DFT results

We ran r2SCAN+rVV10 with HSE06 band edges on N vacancy in C20H14N2O8 (P-1) (in equilibrium with the phases into which the crystal would decompose) (remark: further charges may be stable) and found that its defect formation energy of the 0 charge state for EF at the valence band edge is 1.92 eV and its defect formation energy of the -1 charge state for EF at the valence band edge is 4.40 eV.